Computed values

monoclinic HfO2 (space group P21/c), Sr on Hf's site next to Sr on Hf's site; PBE0 (remark: the host may rearrange around Sr_Hf–Sr_Hf(0); the host may rearrange around Sr_Hf(0)); binding energy of the complex (Sr_Hf^0 + Sr_Hf^0 → (Sr_Hf–Sr_Hf)^0, isolated defects minus complex) 1.35 eV